Computed values

Crystal & Case & Functional & Remark & Result \\
\hline
α-quartz SiO2(10-10) with 7.6 vicinal silanols per nm² & band of the Si-O stretch of OH bonded to Si (mixed with the motion of the slab's own bonds; the higher in wavenumber of 2 such; 5 modes per cell), A$_{cell}$ = 1.3 nm² & r2SCAN+rVV10 & - & average length of the stretching bonds 1.616 angstrom; Cartesian harmonic force constant k coupling the two atoms along their bond 28.2 eV/Å²; relative weight of the specified vibration in the band 72 % \\
otherwise H-terminated Si(001)-2×1 & band of the Sb-H stretch of SbH2 bonded to Ge (2 modes per cell) at the reacting site after the step SbH3(g) → SbH2* + H* (at the two atoms of one dimer (bare Ge and bare Ge)), A$_{cell}$ = 2.4 nm² & DFT-PBEsol & the product may have lower forms & average length of the stretching bonds 1.733 angstrom \\